First-principles data

| Compound | Symmetry | Case | Method | Remark | Ionization potential (IP) [eV] |
|---|---|---|---|---|---|
| Ga₃BN₃P(112̄0) | P3m1, #156 | 4.8 Å thick | vdW-DF2 | - | 5.79 |
| ordered Cd₀.₂Hg₀.₂Zn₀.₆Te(112̄0) | R3m, #160 | 6.6 Å thick | BEEF-vdW | - | 5.42 |
| La2LuScO6 | P3m1 | (11-20) surface, 5.6 Å film | HSE | - | 4.81 |
| ordered Cd₀.₄Zn₀.₆S(100) | C2, #5 | 4.4 Å thick | PBEsol+D3(BJ) | - | 6.14 |
| CoPSe | P21/c | (100) surface, 11.1 Å film | r2SCAN+rVV10 | - | 5.08 |
| Pb₇S₃Se₄(100) | C2/m, #12 | 8.6 Å thick | HSE | - | 4.80 |
| Sb₆STe₈ | - | sheet | r²SCAN | doubtful | 5.35 |
| lutetium(III) telluride(112̄0) | R3̄, #148 | 3.7 Å thick | optB88-vdW | - | 5.02 |